First-principles data

## BaGe2KZn2 (P-3m1, no. 164)
r²SCAN results
volume: 27.6 Å³ per atom

## Eu2BeZnSi2 (P-6m2)
r²SCAN results
volume: 20.9 Å³ per atom

## cupric dichromate (C2, no. 5)
r2SCAN+U results
volume: 13.3 Å³ per atom

## Li2S3Si (Pna2_1, no. 33)
r²SCAN results
volume: 19.5 Å³ per atom